First-principles data

formula	case	theory	remark	stable charge state at the VBM of amorphous ZrO2 [e]	stable charge state at the CBM of amorphous ZrO2 [e]
substitutional aluminum (Al_Zr) near the interface in an amorphous ZrO2-on-Al2O3 stack, both layers amorphous	distance to interface 1 = 1.3 Å, in a-ZrO2, O coordination number 7	TASK	one site in one model; shallow levels aren't counted	2	-1